Calculated properties

Crystal, Case, Functional, Remark, Desorption energy of the gas-phase product [eV]
single-silanol-terminated (101) surface of α-cristobalite SiO2 with a hydroxyl density of 4.9 nm⁻², "etch step (*NH)SiF3 + H2O(g) → *NH2 + SiF3(OH)(g) (H2O breaking the last Si-N back bond), in-plane cell area of 1.63 nm²", RPBE//r²SCAN+rVV10, not checked against measurements; a better way to the gas may need less, 0.47